Within M06, SbNbO4 (#36) is found to have a median optical transition energy of 8.289 eV.
VWIr4 (#10) (1 + 1 superlattice) was studied in GGA-PBEsol, where its E_form equals -0.32 eV/atom.
PdAu2Se (Cmcm) was studied in GGA-PBEsol, where its V/N equals 17.6 Å³ per atom.
In2BrCl (Pmmm) (3 + 3 superlattice) was studied in HSE, where its E_form equals -0.78 eV/atom.
Within LDA (VWN), PdCuTe2Se2 (P2/m) (1 + 1 superlattice) is found to have a density of states within about 0.4 eV of the Fermi energy of 0.539 states/eV per atom.
WBO4 (I-4) was studied in OFR2, where its density of states within about 0.4 eV of the Fermi energy equals 0.419 states/eV per atom.
La2Ni4InPb (#10) (2 + 2 superlattice) was studied in r²SCAN, where its mean bond length at the In site for 4-fold coordination equals 2.673 Å and its mean bond length at the Pb site for 4-fold coordination equals 2.708 Å.
Ta2NiIrP2 (P21/m) (4 + 4 superlattice) was studied in r²SCAN, where its E_form equals -0.72 eV/atom.
W4BC (#13) (1 + 1 superlattice) was studied in GGA-PBEsol, where its density of states within about 0.4 eV of the Fermi energy equals 0.435 states/eV per atom.
Within HSE, ZrNbMo2SiGe (#6) (1 + 1 superlattice) is found to have a V/N of 16.3 Å³ per atom.
Ca2MgBeSb2H2 (#156) (3 + 3 superlattice) was studied in HSE, where its V/N equals 19.8 Å³ per atom.
Within PET-OMat-S (machine-learned potential), TiRhNi4 (#216) is found to have a polycrystalline shear modulus in the Voigt-Reuss-Hill approximation of 94.14 GPa, an E_Hill of 243.8 GPa, a C11 of 316.6 GPa, a C12 of 138.8 GPa, a C44 of 97.80 GPa and a max. Γ phonon freq. (computed cell) of 421.1 cm-1.
CaLaTeSe (P4/mmm) (1 + 1 superlattice) was studied in HSE12, where its density of states within about 0.4 eV of the Fermi energy equals 0.287 states/eV per atom.
PbZnSbF (#129) was studied in r²SCAN, where its V/N equals 21.8 Å³ per atom.
Within LDA, a free-standing 2D crystal of Pb2Bi2S5 (two layers, turned 180°, S over a deeper S) is found to have a CBM depth below vacuum of 5.51 eV.
Within r2SCAN+rVV10, oP10-chromium tetraboride is found to have a density of states within about 0.4 eV of the Fermi energy of 0.107 states/eV per atom.